DFT results

Q: What does r2SCAN give for a (10-1)-oriented surface of MgTi2O2(PO4)2 in P2_1/c (outermost layer O, subsurface O, O, half a layer of P, O, O and Ti)?
A: The filled surface-state level above Ev is 1.23 eV, the unoccupied surface-state depth (Ec − Ess) is 0.21 eV and the isotropic part of the surface stress tensor (positive for tension) is 0.7 N/m.

Task: estimate the HSE06 result for a Sn-on-Ga substitution paired with a vacant In site in indium gallium zinc oxide in P2/m (chemically ordered alloy) (remark: the host may rearrange around Sn_Ga–v_In(+1); Sn_Ga–v_In can rearrange into a lower defect).
Answer: spin magnetic moment in the +1 charge state 1 μ_B

Q: What does HSE06 give for a Cr-on-Be substitution in chalcopyrite BeSiAs2?
A: The (0/+1) CTL above the VBM is 0.32 eV, the (0/+1) CTL below the CBM is 1.34 eV, the (-1/0) CTL above the VBM is 1.27 eV and the (-1/0) CTL below the CBM is 0.39 eV.

Task: estimate the HSE06 result for a vacant W site in strontium magnesium tungstate in I4/m.
Answer: (-6/-2) CTL above the VBM 2.83 eV and (-6/-2) CTL below the CBM 1.63 eV